Calculated properties

Task: estimate the hybrid DFT (HSE06) result for orthorhombic YAgAl [Imm2, #44].
Answer: lowest Γ-point phonon frequency excluding acoustic modes (imaginary reported as negative) 63.88 cm^-1

Q: What does MACE-MPA-0 (machine-learned potential) give for rhombohedral CeFeO₃ [R-3c, #167]?
A: The lowest Γ-point phonon frequency excluding acoustic modes (imaginary reported as negative) is -126.0 cm^-1.

Task: estimate the MACE-MPA-0 (machine-learned potential) result for monoclinic BaAl₂ZrO₆ [P2₁/c, #14].
Answer: lowest Γ-point phonon frequency excluding acoustic modes (imaginary reported as negative) -55.05 cm^-1

Q: What does HISS give for Mo3Ru2Cu3 [R32]?
A: The lowest Γ-point phonon frequency excluding acoustic modes (imaginary reported as negative) is 114.7 cm^-1.

Q: What does PET-MAD-S 1.6 (machine-learned potential) give for Ta2TiNb3C6 [P3m1]?
A: The lowest Γ-point phonon frequency excluding acoustic modes (imaginary reported as negative) is 55.14 cm^-1.

Q: What does SevenNet-0 (machine-learned potential) give for Rh3Ag2In [P4/mmm]?
A: The lowest Γ-point phonon frequency excluding acoustic modes (imaginary reported as negative) is 89.19 cm^-1.

Q: What does SG4 give for orthorhombic ZrTa₂C [Cmmm, #65]?
A: The lowest Γ-point phonon frequency excluding acoustic modes (imaginary reported as negative) is 111.9 cm^-1.

Q: What does MACE-MPA-0 (machine-learned potential) give for monoclinic La₃Al₄Ge₂ [C2/m, #12]?
A: The lowest Γ-point phonon frequency excluding acoustic modes (imaginary reported as negative) is 52.62 cm^-1.

Task: estimate the PET-OMat-S (machine-learned potential) result for trigonal W₂PtCo₂Si₄ [P3m1, #156].
Answer: lowest Γ-point phonon frequency excluding acoustic modes (imaginary reported as negative) 46.38 cm^-1

Task: estimate the hybrid DFT (HSE06) result for cubic Ta₇Ru [Im-3m, #229].
Answer: lowest Γ-point phonon frequency excluding acoustic modes (imaginary reported as negative) 76.29 cm^-1

Q: What does rVV10 give for triclinic NiTa₂Br₁₂ [P-1, #2]?
A: The lowest Γ-point phonon frequency excluding acoustic modes (imaginary reported as negative) is 37.10 cm^-1.

Task: estimate the PET-OMat-S (machine-learned potential) result for orthorhombic LaPt₄In [Cmmm, #65].
Answer: lowest Γ-point phonon frequency excluding acoustic modes (imaginary reported as negative) 37.34 cm^-1

Q: What does hybrid DFT (HSE06) give for tetragonal SrAuP [I-4m2, #119]?
A: The lowest Γ-point phonon frequency excluding acoustic modes (imaginary reported as negative) is 55.98 cm^-1.

Task: estimate the SevenNet-0 (machine-learned potential) result for orthorhombic NiPtSn₈ [C222, #21].
Answer: lowest Γ-point phonon frequency excluding acoustic modes (imaginary reported as negative) 35.54 cm^-1

Q: What does DFT-PBEsol give for rhombohedral PdPt₂Sb₂ [R-3m, #166]?
A: The lowest Γ-point phonon frequency excluding acoustic modes (imaginary reported as negative) is 75.60 cm^-1.

Q: What does DFT (LDA) give for cubic Sr₂CoVO₆ [Fm-3m, #225]?
A: The lowest Γ-point phonon frequency excluding acoustic modes (imaginary reported as negative) is 98.27 cm^-1.

Q: What does SevenNet-l3i5 (machine-learned potential) give for trigonal Lu₉Al₃SO₂ [P-3m1, #164]?
A: The lowest Γ-point phonon frequency excluding acoustic modes (imaginary reported as negative) is -50.12 cm^-1.

Q: What does SevenNet-0 (machine-learned potential) give for tetragonal WCo₂Pt [P4/mmm, #123]?
A: The lowest Γ-point phonon frequency excluding acoustic modes (imaginary reported as negative) is 61.16 cm^-1.

Measurements on Y2O3 (Ia-3) find an electronic permittivity of 3.7 (square of refractive index) and a refractive index of 1.92 (mean index).
Q: What does DFT (r2SCAN) give for orthorhombic Y₂O₃ [Pbca, #61]?
A: The lowest Γ-point phonon frequency excluding acoustic modes (imaginary reported as negative) is 66.55 cm^-1, the average ε∞ is 3.934 and the polarization-averaged long-wavelength refractive index is 1.983.

Task: estimate the PET-OMAD-S (machine-learned potential) result for tetragonal ordered Mg₄Ag₃Al₀.₅In₀.₅ [I4/mmm, #139].
Answer: lowest Γ-point phonon frequency excluding acoustic modes (imaginary reported as negative) 56.55 cm^-1

Q: What does DFT-PBEsol give for trigonal In₃AlNSb₃ [P3m1, #156]?
A: The lowest Γ-point phonon frequency excluding acoustic modes (imaginary reported as negative) is 23.37 cm^-1.

Q: What does rVV10 give for rhombohedral As₄Te₂S [R-3m, #166]?
A: The lowest Γ-point phonon frequency excluding acoustic modes (imaginary reported as negative) is 26.58 cm^-1.

Q: What does PET-MAD-S 1.6 (machine-learned potential) give for cubic V₁₂SnAs₃ [Fm-3, #202]?
A: The lowest Γ-point phonon frequency excluding acoustic modes (imaginary reported as negative) is 128.3 cm^-1.

Task: estimate the rVV10 result for triclinic C₈H₅ClN₄ [P-1, #2].
Answer: lowest Γ-point phonon frequency excluding acoustic modes (imaginary reported as negative) 35.18 cm^-1